| formula | space group | case | theory | remark | result |
|---|---|---|---|---|---|
| wurtzite-phase Zn0.67Mg0.33O (0001) layer between two grounded Si-terminated CoSi2 (111) contacts | - | 8 cation planes thick, ordered alloy with zigzag chains of the rarer cation, fluorite-type CoSi2 strained to fit the film, single domain | r²SCAN+rVV10 | this method missed its lab check; an electrode reconstructed; an interface reacted; a band edge is near the Fermi level in r2SCAN+rVV10, so carriers may spill into the film; includes any change in the interface's bonding | ΔφBn on switching P from pointing toward the electrode to pointing away from it -0.43 eV; eff. screening length -0.022 angstrom |
| aluminum nitride | P6_3mc | interstitial Be at the threading screw (c-type) dislocation, Burgers vector b = [0001], ξ ∥ [0001], most stable core structure found, defect spacing of 10.0 Å along the dislocation line | DFT (r2SCAN) | this method missed its lab check in Si; the core shifts or is rebuilt, so it depends on the defects' spacing | defect–dislocation binding energy at EF = EV + 1.18 eV, positive for attraction 3.96 eV; defect–dislocation binding energy at EF = EV + 3.33 eV, positive for attraction 7.26 eV |
| the reaction MoH2Cp2* → MoHCp2* + H* on Si-terminated tetragonal MoSi2(112) precovered with 6.1 Cl per nm² | - | 1.65 nm² cell | harmonic transition-state theory on RPBE//rev-vdW-DF2 | the surface itself rearranges; includes a transfer of charge that depends on the cell, and is probably overstated; the layer rearranges into a higher form than its reference, and a lower one may exist; the search may have missed a lower arrangement of the layer; may include a further rebuilding of the surface; getting through the layer probably has a higher barrier; may be too fast, as any rise to the separated fragments isn't counted | log10 of the rate constant of the forward reaction in s⁻¹ at 200 °C -11.5; log10 of the rate constant of the forward reaction in s⁻¹ at 300 °C -7.5; log10 of the rate constant of the forward reaction in s⁻¹ at 400 °C -4.6 |
| single bismuth atom on the (100) face of molybdenum | - | - | DFT-PBEsol | - | shortest interatomic distance to Mo at the top of the lowest hopping barrier 2.76 angstrom; saddle-point height over the outermost atom of the clean surface, lowest-energy hopping path 2.19 angstrom; atoms-in-molecules (AIM) charge at the saddle point of the minimum-barrier hop -0.30 e; absolute value of the Hirshfeld-projected spin moment on the adatom, easiest-hop TS 0.00 μB |
| [Ce(C2O4)2(OH)(H2O)2]2− in water | - | distorted capped trigonal prismatic, doublet, ligand bound by 4 carboxyl O; ligand, in any protonation state: oxalate | B3LYP-D4/C-PCM with no outer waters | - | r(O–H) for the most positive H 0.971 angstrom; zero point energy EZP 285.0 kJ/mol; number of atoms coordinated to Ce 7 |
| Ga-Zn-O in the amorphous phase (Ga:Zn at. ratio 1:2) | - | O atom (neighbours Zn at 1.81 Å (which has 3 O), Ga at 1.86 Å (4 O), Zn at 1.99 Å (4 O); 2.44 Å from the defect) at an O vacancy (charge +2; the missing O was bonded to 1 Ga and 3 Zn; nearest metals Ga at 2.1 Å, Zn at 2.4 Å, Zn at 2.4 Å, Zn at 2.6 Å and Zn at 3.3 Å), 1 eV broadening, energies calibrated against the measured ZnO peak | r²SCAN with a full core hole | not checked against measurements; a learned potential made the glass; includes a lasting rearrangement of the glass | oxygen K-edge photoabsorption cross section at peak 1 of 3 1.01 Mb; σ_abs at O K-edge peak 2 of 3 0.42 Mb; O K-edge NEXAFS cross section at the 3rd of 3 maxima 0.34 Mb |
| Zn2SnO4 (P4122) with Ta replacing 12.5% of the Sn atoms, i.e. 1.5×10²¹ Ta atoms per cm³ | - | periodically doped with neutral impurities, r2SCAN cell parameters from before doping, excluding SOC | LAK on r²SCAN geometries | the same calculation in HSE06 missed its lab check | theoretical host band gap change from the same number of free electrons alone (jellium countercharge, no dopant atoms) -0.008 eV; increase in the absorption threshold energy on adding the same number of electrons to the undoped host in jellium 1.353 eV; m*_opt (undoped host + jellium, same electron concentration) 0.465 m_0; unscreened plasma frequency of the undoped host with the same number of electrons in a jellium background 2.14 eV |
| nickel monoaluminide | Pm-3m | iodine in an interstitial position (I_i), I replaces Al, displaced Al sits on a Ni site, displaced Ni goes off-lattice (lowest-energy site), 9 Ni/6 Al neighbours, vs. gas-phase I2 | DFT (r2SCAN) | not checked against measurements; the lowest interstitial has a host atom off its site, which may take a high barrier to reach; the small cell strains the interstitial, raising its energy | E_sol (no ZPE) 10.01 eV; solution energy E_sol including zero-point energy 10.02 eV |
| HCOOH* decomposition to HCOO* and H* on the (111) face of rhodium carrying 1.3 acetylacetonate groups per square nanometer | - | 1.57 nm² cell, acac: acetylacetonate | r²SCAN+rVV10//rev-vdW-DF2 | the same calculation in rev-vdW-DF2 missed its lab check on clean surfaces' barriers; the slab's lower magnetic state isn't used; the clean surface's value is doubtful; the clean surface's cell may differ in width | change in transition-state energy from the clean surface, with both energies relative to the gas -0.06 eV |
| interstitial C defect in the near-interface region of a SiO2/4H-SiC(11-20) stack | - | 2.5 Å deep in a-SiO2 from interface 2, coordination 2 O + 1 Si (q = +2), 2 O + 1 Si (q = -2) | DFT (r2SCAN) | one site in one model; includes a wider rearrangement of the stack; its rebonding leaves an atom further out short of a bond; the same calculation in HSE06 missed its lab check | (0/-1) charge transition level above the VBM of 4H-SiC 2.28 eV |
| [Ce(C2H4NO2)(OH)(H2O)5]⁺ dissolved in water | - | dodecahedral, doublet, ligand bound by 1 amine N and 1 carboxyl O; ligand, in any protonation state: glycinate | ωB97M-V/SMD//B3LYP-D4 with 12 explicit outer waters | - | total IAO charge on the outer water molecules 0.11 e |
| beta-gallium oxide | - | lithium–hydrogen complex (Li_Ga–H_i), charge 0, spin 1/2, on the Ga site with 4 O at a mean 1.84 Å, about C1 symmetry, nucleus: O with 3 Ga at 1.85 to 2.00 Å, 2.5 Å from the atom with the most spin | PBEsol on HSE06 geometries | - | ¹⁷O hyperfine coupling (Axx + Ayy + Azz)/3 -23.7 MHz; ¹⁷O anisotropic hfi parameter (A∥ − a)/2 -30.0 MHz; quadrupolar coupling constant χ of oxygen-17 2.50 MHz; spin density integrated over the atom's Voronoi cell 0.186 electrons |